Y2S3 [Fddd], same cell size and shape as Sc2S3 | r2SCAN+D3(BJ) | average ε∞: 6.709 | zero-frequency electronic refractive index (directional average): 2.590 [measured: unstrained Y2S3 (P21/m): refractive index 2.61 (at 589 nm)]